Calculated properties

Calculations on rhombohedral antimony (R3̄m) (-1.2% biaxial strain in the (0001) plane) with GGA-PBEsol yield a total energy per atom referenced to zero strain of 2.402 meV atom⁻¹, an avg. in-plane stress (+ = tension) of -1.015 GPa and an average Fermi velocity of 6.105 10⁵ m/s.